Computed values

HSE06 run on hexagonal C2Cr3Ga (P6_3/mmc, hexagonal), -0.5% uniaxial strain along [11-20] finished: magnetization M = 1.01 μB/atom
r²SCAN run on TiCrAl6 (P4/mmm) finished: magnetization M = 0.28 μB/atom
r²SCAN run on cubic Fe11Ir4Mn (Pm-3m, cubic), +1.6% biaxial strain in the (001) plane, other dimensions held finished: magnetization M = 2.46 μB/atom
r²SCAN run on tetragonal BeMnSe2 (P-4m2, tetragonal), spins parallel finished: magnetization M = 1.25 μB/atom
DD-RSH-CAM run on triclinic C14H8Fe2N6O4S4 (P-1, triclinic), at 4 GPa finished: magnetization M = 0.05 μB/atom
PBEsol+U+SOC run on triclinic C10H24Cu2N4O8 (P-1, triclinic), at 0.5 GPa (remark: not the ground state) finished: magnetization M = 0.04 μB/atom
LDA+SOC run on monoclinic Ag2MnSb2Se6 (C2/m, monoclinic) finished: magnetization M = 0.33 μB/atom
rSCAN run on cubic Co2NbSi (Fm-3m, cubic) finished: magnetization M = 0.73 μB/atom